Calculated properties

Within LDA on r2SCAN+rVV10 geometries, a vacuum-separated ZrO₂ (1̄01) slab containing 8 cation layers and constructed from the monoclinic structure (space group P21/c) (with 1 H2O taken up on each face per 35 Å² cell) (remark: the same calculation in r2SCAN+rVV10 missed its lab check) is found to have a γ_surf (mean of both faces, relative to the crystal and free H2O at 0 K) of 0.75 J m⁻² and an E_ads per H₂O on the clean slab (negative if exothermic) of -1.697 eV.
a free-standing (001) film of 3 cation layers cut from polar orthorhombic (Pca21) Hf0.5Zr0.5O2 (polar axis c, Hf and Zr in alternate planes, with 1 × (F⁻ added on the positive face and O replaced by F on the negative face) per 26 Å² cell) was studied in r2SCAN on r2SCAN+rVV10 geometries (remark: not checked against measurements), where its γ_surf (mean of both faces, relative to the crystal and free HF and H2O at 0 K) equals 1.05 J m⁻², its energy above the monoclinic bulk (space group P21/c), with HF and H₂O referenced to the free molecules at 0 K equals 631.6 meV per cation, its ΔE_bulk of the parent phase relative to the m-phase (P21/c) equals 55.3 meV per cation, its ΔE_rxn per surface charge pair for bare slab + HF → modified slab + H₂O equals -4.133 eV and its vacuum level difference between the polar faces (positive minus negative) equals -1.34 eV.
a vacuum-separated HfO₂ (001) slab containing 12 cation layers and constructed from the monoclinic structure (space group P21/c) (bare) was studied in r2SCAN+rVV10 (remark: not checked against measurements), where its γ_surf (mean of both faces) equals 2.04 J m⁻², its relative energy ΔE referenced to monoclinic P21/c bulk equals 279.6 meV per cation and its magnitude of the vacuum-level step across the film equals 0.00 eV.